Calculated properties

| Formula | Symmetry | System | Theory | Remark | Result |
|---|---|---|---|---|---|
| amorphous Ga-Zn oxide (Ga:Zn = 1:2) | - | O atom (neighbours Ga at 1.93 Å (which has 3 O), Zn at 2.02 Å (4 O), Zn at 2.02 Å (4 O), Zn at 2.04 Å (4 O); 2.87 Å from the defect) at an O vacancy holding one H (charge 0; as H on metal; the missing O was bonded to 2 Ga and 1 Zn; nearest metals Zn at 1.7 Å, Ga at 2.1 Å, Ga at 2.1 Å, Ga at 3.4 Å and Zn at 3.4 Å) | DFT-r2SCAN | not checked against measurements; a learned potential made the glass; it may ionize in a larger cell; this form is never the stable one in HSE06 | ¹⁷O isotropic hyperfine coupling constant -82.0 MHz; smallest-magnitude principal value of the ¹⁷O hyperfine tensor -70.0 MHz; ¹⁷O hyperfine principal value (intermediate in magnitude) -70.0 MHz; principal ¹⁷O hyperfine coupling constant of largest magnitude -104 MHz |
| Al₀.₂₅Ga₀.₇₅N(0001) with an overlayer of Al₂O₃ | - | N atom (bonded to 1 Al at 1.90 Å and 3 Ga at 1.96 to 1.97 Å; 3.5 Å from the defect's centre; 3.5 Å into the Al0.25Ga0.75N from the interface at the N face (000-1) of Al0.25Ga0.75N) at an N dangling bond (backed by three Ga) with S in place of the N (charge 0; 0.5 Å into the Al0.25Ga0.75N from the interface at the N face (000-1) of Al0.25Ga0.75N) in a stack | r2SCAN ΔSCF on HSE06 geometries | atoms' shifts narrowly missed their lab check; one small model of the interface; the glass has partly ordered | N 1s BE shift (reference: mean line position inside defect-free Al₀.₂₅Ga₀.₇₅N) 0.19 eV |
| GaN(0001) with Cl:Ga(top) = 3:4 | - | reaction Ga(HCOO)* + Cl* + HCOOH(g) → Ga(HCOO)2* + HCl(g) at a top Ga atom (originally bonded to 3 N and 2 Cl), in-plane supercell area: 1.05 nm2 | r2SCAN+rVV10 | not checked against measurements; a state may be metastable; the polar slab has an unscreened field | energy of reaction for ligand uptake 3.14 eV |
| 8-formula-unit perovskite CaTiO₃ cell containing 1 W in place of Ti and 1 vacant Ca site | - | minimum-energy configuration among those sampled, fully optimized, P1 symmetry, a ≤ b ≤ c in pseudocubic notation, monodomain, clamped-cell response at 0 K | DFT (LDA) | the same calculation in r2SCAN+rVV10 missed its lab check; the perovskite cell's tilts and polarity may come from its cation order; the cell is polar, so this may be a frozen ferroelectric's response; r2SCAN+rVV10 overestimates undoped CaTiO3's permittivity | average total (electronic + ionic) dielectric constant 136; static dielectric constant along a 137; ε_b(0) 131; total (ionic + electronic) dielectric constant in the c direction 140 |
| reaction Ru(dmbd)(CO)3* + O* → Ru(dmbd)(CO)2* + CO2* on Ru(10-15) precovered with 5.9 O per nm² | - | 1.69 nm² cell, dmbd: 2,3-dimethylbutadiene | harmonic transition-state theory on rev-vdW-DF2 | this method missed its lab check on clean surfaces' barriers; the layer rearranges into a higher form than its reference, and a lower one may exist; the search may have missed a lower arrangement of the layer; may be too fast, as any rise to the separated fragments isn't counted | log10(k_f/s⁻¹) at 200 °C, per site at unit coverages 0.6; log10(k_f/s⁻¹) at 300 °C, per site at unit coverages 2.7; log10(k_f/s⁻¹) at 400 °C, per site at unit coverages 4.3 |
| 4H-SiC | P63mc | C on Si's site next to Ga on Si's site, 4H polytype, charge -1, Cs symmetry, local vibrational mode: the 3rd highest of 4, in a phonon gap | RPBE at r2SCAN's lattice | its lab check passed, but had no case like this | harmonic vibrational frequency 687 cm⁻¹ |
| GaN with dual cation substitution by Mg (8.33%) and Ge (8.33%) in the layered-hexagonal (h-BN-type) phase, layers held planar | - | fully relaxed, single Ga₄₀Mg₄Ge₄N₄₈ SQS | r2SCAN+rVV10 | - | volume per cation 22.12 Å^3; axial ratio 1.395 |
| zinc-blende InP | F-43m | Rh on In's site, net spin 1 μB at charge +1 and 2 μB at charge 0 | DFT-HSE06 | the spin is unsure | ε(1+/0) − E_v 0.50 eV; E_c − ε(1+/0) 0.85 eV |
| cubic diamond (C) | - | Ge–S complex (GeC–SC), charge -1, spin 1/2, about Cs symmetry, nucleus: C with 4 C at 1.51 to 1.55 Å, 5.3 Å from the atom with the most spin, mean of 2 alike | PBEsol on HSE06 geometries | - | isotropic ¹³C hyperfine coupling constant 18.8 MHz; anisotropic ¹³C HFC A_aniso (A∥ = A_iso + 2A_aniso) 0.90 MHz; N↑ − N↓ in the atom's Voronoi cell 0.011 electrons |
| clean α-Al₂O₃(0001) | - | O atom (bonded to C; one of 3 alike) of intact adsorbed dicobalt hexacarbonyl tert-butylacetylene, adsorbed at a surface density of 0.73 × 10¹⁴ per cm² | r2SCAN ΔSCF on r2SCAN+rVV10 geometries | not checked against measurements; a bond of the surface opens; less sure, as electrons probably drifted into a level that the hole pulls down | core-level O 1s binding-energy shift (relative to O bonded to C in gaseous CCTBA) -0.03 eV; final-state (screening) part of the O 1s shift (relative to O bonded to C in gaseous CCTBA) -0.82 eV |
| cubic Y2O3 | Ia-3 | Ge on Y's site next to Si on Y's site, charge 0, C1 symmetry | RPBE at r2SCAN's lattice | - | mean separation of the defect's silicon atom from 4 neighbouring oxygen atoms 1.692 Å |
| gas-phase adduct of In(CH₃O)₂F with CH₃OH preceding protonolysis to In(CH₃O)₃ and HF | - | S = 0 | ωB97X-D3(BJ) | - | In-F bond length (bond that breaks during the reaction) 1.99 Å; MBO(In–F) for the bond broken during the reaction 0.74; H-O bond length (bond that breaks during the reaction) 0.97 Å; MBO(H–O) for the bond broken during the reaction 0.92; In-O bond distance (bond that forms during the reaction) 2.27 Å; In-O Mayer bond order (bond formed by the reaction) 0.33 |
| monoclinic Ga₂O₃ | - | substitutional S on the O site (SO), charge 0, at a 3-fold site of O, Cs symmetry, atom: the defect's S, with 3 Ga as neighbours | HSE06 at r2SCAN's lattice | - | highest local vibrational mode (LVM) frequency with only this atom allowed to move 448 cm⁻¹ |
| hydroxylated (101) face of α-cristobalite SiO₂ with 4.9 OH nm⁻² present as single silanols | - | band of the torsion of OH bonded to Hf (mixed with the antisymmetric Zr-Cl stretch of Cl bonded to Zr; one mode per cell) at the reacting site after the step Hf-O-H* + ZrCl4 → Hf-O-ZrCl3* + HCl (earlier: HfCl4 binds at O-H and loses Cl as HCl, then H2O replaces the grafted group's Cl with OH, releasing HCl (three times)), slab model with a cell area of 1.6 nm² | rev-vdW-DF2 | not checked against measurements; the product may have lower forms; less sure, as it couples to atoms that were held | per-cell infrared absorption intensity for light polarized normal to the surface 6.6 km/mol |
| baddeleyite (ZrO₂) | - | Nb–vacancy complex (NbZr–VO), charge +2, spin 1/2, on the O site with 3 Zr at a mean 2.09 Å, about C1 symmetry, nucleus: Nb with 6 O at 1.93 to 2.24 Å, part of the defect and with the most spin | PBEsol on HSE06 geometries | transition-metal guests' couplings missed their lab check; much of the isotropic part may be the PAW potential's error; the PAW potential put a test molecule's isotropic part far off; the orbital term is left out, and may be large | A_iso(⁹³Nb) 174 MHz |
| gaseous Zr(NCO)(NMe2)3 | - | name: tris(dimethylamido)(isocyanato)zirconium | G0W0@ωB97X-D3(BJ)//ωB97X-D3(BJ) | not checked against measurements | E_B of occupied level 1 (numbered from the HOMO, degenerate levels grouped) 8.5 eV; E_B of occupied level 2 (numbered from the HOMO, degenerate levels grouped) 10.2 eV; E_B of occupied level 3 (numbered from the HOMO, degenerate levels grouped) 11.0 eV; E_B of occupied level 4 (numbered from the HOMO, degenerate levels grouped) 11.4 eV; E_B of occupied level 5 (numbered from the HOMO, degenerate levels grouped) 13.2 eV; E_B of occupied level 6 (numbered from the HOMO, degenerate levels grouped) 14.0 eV |